Calculated properties

Compound; Space group; Theory; Permittivity at 633 nm (ε1); Permittivity at 633 nm (ε2)
Mn5As; Cmmm; r²SCAN; 1.2; 19
NbIr; P4/mmm; r²SCAN; 16; 24
ZrV2P; Cmcm; r²SCAN; 4.5; 22
rhombohedral AgSb₂TeSe₃; R-3m; r2SCAN+rVV10; 22; 10
Hf4Au2CN; P-3m1; r²SCAN; -1.2; 15
tetragonal Ga₂PtIrCa; P4/nmm; r²SCAN; -8.1; 20
MgCu2Ga3; Immm; r²SCAN; -27; 29
tetragonal AuIrZr₄; P4/mmm; r²SCAN; 1.7; 26
Pt2AlSi; P21/m; r²SCAN; -6.4; 10
cubic IrFe₂Ge; F-43m; r²SCAN; -6.1; 30
tetragonal ZnCuBa₄; P4/mmm; r2SCAN+rVV10; -4.1; 8.7
rhombohedral Ti₂HfC₂; R-3m; r²SCAN; 5.4; 15
tetragonal GaIn₄Zn; I422; r²SCAN; -43; 19
tetragonal IrCoCr₂; I4/mmm; r²SCAN; 5.2; 31
CaPdAu5; I-4m2; r²SCAN; -8.8; 18
rhombohedral AlInAu₂; R-3m; r²SCAN; -26; 22
monoclinic Ta₂ZrTe₆; C2/m; r2SCAN+rVV10; 2.5; 6.0
tetragonal Ga₄Rh₅Hf; P4/mmm; r²SCAN; 2.5; 17
tetragonal PtSrSi₃; I4mm; r²SCAN; -2.7; 12
tetragonal RhMoW; I4mm; r²SCAN; -1.1; 36
orthorhombic AlPd₅Sc₂; Pbam; r²SCAN; 7.9; 24
monoclinic Pt₆RuTa₂; C2/m; r²SCAN; -0.24; 29
tetragonal InFe₄Ti₅; P4/mmm; r²SCAN; 3.9; 20
rhombohedral Y₈GeSe₃S₃; R-3m; r²SCAN; -1.6; 6.2